{"formula": "transition state of the gas-phase ligand exchange Pt(acac)2 + Al(CH3)2Cl → Pt(acac)Cl + Al(acac)(CH3)2", "case": "singlet path, step 1 of 2; acac: acetylacetonate", "xc": "ωB97X-D3(BJ)", "length of the Pt–O bond that is cleaved in the reaction [Å]": 2.01, "Pt–O Mayer BO (bond cleaved in the reaction)": 0.64, "length of the Al–Cl bond that is cleaved in the reaction [Å]": 2.21, "Al–Cl Mayer BO (bond cleaved in the reaction)": 0.80, "Pt-Cl bond distance (bond that forms during the reaction) [Å]": 2.73, "Mayer bond index of the Pt-Cl bond that the reaction creates": 0.31}